r²SCAN gives Ga₂Al₂NP₃ in Cm, no. 8 a cell volume per atom of 18.1 Å³ per atom.

r²SCAN gives Fe2Sb2SeS in P-1 a cell volume per atom of 17.2 Å³ per atom.

r²SCAN gives CsRbNa2Zn2S4 in C2 a cell volume per atom of 25.9 Å³ per atom.

r²SCAN+SOC predicts that ScSnTe in P4/nmm, no. 129 has a cell volume per atom of 25.3 Å³ per atom.

GGA-PBEsol gives TaNb₃Mn₂In₂ in I4/mmm, no. 139 a cell volume per atom of 16.6 Å³ per atom.

r²SCAN predicts that Zr₂RuRh in Amm2, no. 38 has a cell volume per atom of 17.8 Å³ per atom.

SevenNet-0+D3(BJ) (machine-learned potential) gives Na5HF4 in C2/m a cell volume per atom of 12.4 Å³ per atom.

PET-OMat-S (machine-learned potential) predicts that FeCoB₂ in Pmc2₁, no. 26 has a cell volume per atom of 7.8 Å³ per atom.